When the elementary step SiClF2* + * → SiClF* + F* on CoSi2(111) with Si termination is calculated with rev-vdW-DF2, the fluorine-silicon distance in the activated complex (bond being broken) is 2.37 Å, the absolute value of the transition-state imaginary frequency, frozen slab is 110 cm⁻¹, the transition-state net Bader charge of the adsorbate is -0.61 e and the zero-point energy contribution to the forward activation barrier is -0.03 eV. When the SiF* + H* → HF* + Si* step on the Si-terminated (111) facet of NiSi2 is calculated with rev-vdW-DF2, the fluorine-silicon distance in the activated complex (bond being broken) is 2.01 Å, the dTS(F-H), forming bond is 1.16 Å, the absolute value of the transition-state imaginary frequency, frozen slab is 934 cm⁻¹, the transition-state net Bader charge of the adsorbate is 0.16 e and the zero-point energy contribution to the forward activation barrier is -0.11 eV. We ran rev-vdW-DF2 on SiF* + H* → HF* + Si* on the Si-terminated IrSi(011) surface (b < a < c) and found that its fluorine-silicon distance in the activated complex (bond being broken) is 2.07 Å, its dTS(F-H), forming bond is 1.10 Å, its absolute value of the transition-state imaginary frequency, frozen slab is 291 cm⁻¹, its transition-state net Bader charge of the adsorbate is 0.79 e and its zero-point energy contribution to the forward activation barrier is -0.07 eV. When loss of one F atom from adsorbed SiHF2 to the surface, forming SiHF* and F*, on Si-terminated MoSi2(112) in the tetragonal phase is calculated with rev-vdW-DF2 (remark: the saddle is mainly another motion than the bond's breaking), the fluorine-silicon distance in the activated complex (bond being broken) is 1.66 Å, the absolute value of the transition-state imaginary frequency, frozen slab is 23 cm⁻¹, the transition-state net Bader charge of the adsorbate is -0.28 e and the zero-point energy contribution to the forward activation barrier is -0.01 eV. When loss of one F atom from adsorbed SiHF3 to the surface, forming SiHF2* and F*, on Si-terminated WSi2(112) in the tetragonal phase is calculated with rev-vdW-DF2, the fluorine-silicon distance in the activated complex (bond being broken) is 1.79 Å, the absolute value of the transition-state imaginary frequency, frozen slab is 131 cm⁻¹, the transition-state net Bader charge of the adsorbate is -0.38 e and the zero-point energy contribution to the forward activation barrier is -0.04 eV. When the elementary step SiF* + H* → HF* + Si* on CoSi(100) with mixed Co/Si termination is calculated with rev-vdW-DF2, the fluorine-silicon distance in the activated complex (bond being broken) is 2.04 Å, the dTS(F-H), forming bond is 1.11 Å, the absolute value of the transition-state imaginary frequency, frozen slab is 493 cm⁻¹, the transition-state net Bader charge of the adsorbate is 0.16 e and the zero-point energy contribution to the forward activation barrier is -0.08 eV. When F loss from SiF2* to give SiF* and F* on Si-terminated C49-TiSi2(021) (a axis shortest, b axis longest) is calculated with rev-vdW-DF2, the fluorine-silicon distance in the activated complex (bond being broken) is 1.85 Å, the absolute value of the transition-state imaginary frequency, frozen slab is 132 cm⁻¹, the transition-state net Bader charge of the adsorbate is -0.61 e and the zero-point energy contribution to the forward activation barrier is -0.04 eV. When the reaction of adsorbed SiF with adsorbed H to form adsorbed HF and adsorbed Si on ruthenium (0001) is calculated with rev-vdW-DF2, the fluorine-silicon distance in the activated complex (bond being broken) is 1.99 Å, the dTS(F-H), forming bond is 1.12 Å, the absolute value of the transition-state imaginary frequency, frozen slab is 816 cm⁻¹, the transition-state net Bader charge of the adsorbate is 0.52 e and the zero-point energy contribution to the forward activation barrier is -0.07 eV.